Computed values

[a collision-limit estimate on CCSD(T)//PBE0-D3(BJ)] gas-phase reaction LuBr3 → LuBr2 + Br (remark: not checked against measurements): upper-limit estimate of log10(k∞ / s⁻¹) at T = 200 °C = -31.4, upper-limit estimate of log10(k∞ / s⁻¹) at T = 300 °C = -22.9, upper-limit estimate of log10(k∞ / s⁻¹) at T = 400 °C = -16.9
[a collision-limit estimate on PBE0-D3(BJ)] gas-phase reaction GaCl2(dmp) → GaCl2 + dmp, dmp: 3-dimethylaminopropyl (remark: not checked against measurements): upper-limit estimate of log10(k∞ / s⁻¹) at T = 200 °C = -22.1, upper-limit estimate of log10(k∞ / s⁻¹) at T = 300 °C = -14.5, upper-limit estimate of log10(k∞ / s⁻¹) at T = 400 °C = -9.3
[a collision-limit estimate on ωB97M-V//PBE0-D3(BJ)] the gas-phase reaction SbEt2 → SbEt + Et (remark: not checked against measurements): upper-limit estimate of log10(k∞ / s⁻¹) at T = 200 °C = -3.6, upper-limit estimate of log10(k∞ / s⁻¹) at T = 300 °C = 0.4, upper-limit estimate of log10(k∞ / s⁻¹) at T = 400 °C = 3.3
[a collision-limit estimate on r2SCAN-D4//PBE0-D3(BJ)] gas-phase reaction Ba(MeCp)2 → Ba(MeCp) + MeCp (remark: not checked against measurements): upper-limit estimate of log10(k∞ / s⁻¹) at T = 200 °C = -18.3, upper-limit estimate of log10(k∞ / s⁻¹) at T = 300 °C = -11.6, upper-limit estimate of log10(k∞ / s⁻¹) at T = 400 °C = -6.9
[a collision-limit estimate on r2SCAN-D4//PBE0-D3(BJ)] the gas-phase reaction Si(SiMe3)(NMe2)3 → Si(NMe2)3 + SiMe3 (remark: not checked against measurements): upper-limit estimate of log10(k∞ / s⁻¹) at T = 200 °C = -12.5, upper-limit estimate of log10(k∞ / s⁻¹) at T = 300 °C = -6.8, upper-limit estimate of log10(k∞ / s⁻¹) at T = 400 °C = -2.8
[a collision-limit estimate on r2SCAN-D4//PBE0-D3(BJ)] the gas-phase reaction BH2(OMe) → BH2 + OMe (remark: not checked against measurements): upper-limit estimate of log10(k∞ / s⁻¹) at T = 200 °C = -42.6, upper-limit estimate of log10(k∞ / s⁻¹) at T = 300 °C = -32.0, upper-limit estimate of log10(k∞ / s⁻¹) at T = 400 °C = -24.5
[a collision-limit estimate on ωB97M(2)//PBE0-D3(BJ)] gas-phase reaction SiCl2(NH2)2 → SiCl2(NH2) + NH2 (remark: not checked against measurements): upper-limit estimate of log10(k∞ / s⁻¹) at T = 200 °C = -33.2, upper-limit estimate of log10(k∞ / s⁻¹) at T = 300 °C = -24.1, upper-limit estimate of log10(k∞ / s⁻¹) at T = 400 °C = -17.8
[a collision-limit estimate on CCSD(T)//PBE0-D3(BJ)] gas-phase reaction TaCl(NMe2)4 → TaCl(NMe2)3 + NMe2 (remark: not checked against measurements): upper-limit estimate of log10(k∞ / s⁻¹) at T = 200 °C = -13.6, upper-limit estimate of log10(k∞ / s⁻¹) at T = 300 °C = -7.7, upper-limit estimate of log10(k∞ / s⁻¹) at T = 400 °C = -3.6
[a collision-limit estimate on r2SCAN-D4//PBE0-D3(BJ)] the gas-phase reaction GeCl3(NEt2) → GeCl3 + NEt2 (remark: not checked against measurements): upper-limit estimate of log10(k∞ / s⁻¹) at T = 200 °C = -9.2, upper-limit estimate of log10(k∞ / s⁻¹) at T = 300 °C = -4.2, upper-limit estimate of log10(k∞ / s⁻¹) at T = 400 °C = -0.6
[a collision-limit estimate on CCSD(T)//PBE0-D3(BJ)] gas-phase reaction WF4 → WF3 + F (remark: not checked against measurements): upper-limit estimate of log10(k∞ / s⁻¹) at T = 200 °C = -40.2, upper-limit estimate of log10(k∞ / s⁻¹) at T = 300 °C = -30.1, upper-limit estimate of log10(k∞ / s⁻¹) at T = 400 °C = -23.1
[a collision-limit estimate on r2SCAN-D4//PBE0-D3(BJ)] gas-phase reaction Cu(nacnac)(CNMe) → Cu(nacnac) + CNMe, CNMe: methyl isocyanide, nacnac: N,N'-dimethyl-2,4-pentanediiminato (remark: not checked against measurements): upper-limit estimate of log10(k∞ / s⁻¹) at T = 200 °C = -2.6, upper-limit estimate of log10(k∞ / s⁻¹) at T = 300 °C = 0.9, upper-limit estimate of log10(k∞ / s⁻¹) at T = 400 °C = 3.3
[a collision-limit estimate on ωB97M(2)//PBE0-D3(BJ)] gas-phase reaction [InBr3]2 → 2 InBr3 (remark: not checked against measurements): upper-limit estimate of log10(k∞ / s⁻¹) at T = 200 °C = 5.9, upper-limit estimate of log10(k∞ / s⁻¹) at T = 300 °C = 8.2, upper-limit estimate of log10(k∞ / s⁻¹) at T = 400 °C = 9.8